{"compound": "2H-molybdenum disulfide", "space_group": "P6_3/mmc, no. 194", "system": "electron carriers", "method": "PBEsol on HSE06 bands+SOC", "remark": "The mobility isn't shown to be converged with the carriers' mesh of wavevectors", "carrier drift mobility in the a direction at 300 K [cm² V⁻¹ s⁻¹]": 200, "drift mobility along the c axis at 300 K [cm² V⁻¹ s⁻¹]": 14}
{"compound": "MgB4", "space_group": "Pnma", "system": "holes", "method": "PBEsol on HSE06 bands", "remark": "Along at least one direction, the mobility isn't converged", "μ_drift (300 K) [cm² V⁻¹ s⁻¹]": 320, "300 K thermoelectric weighted mobility (μW) [cm² V⁻¹ s⁻¹]": 72, "carrier diffusion coefficient at 300 K [cm²/s]": 8.3, "transport lifetime τtr at 300 K [fs]": 51, "conductivity effective mass at 300 K [m₀]": 0.28, "total density-of-states effective mass at 300 K [m₀]": 0.37}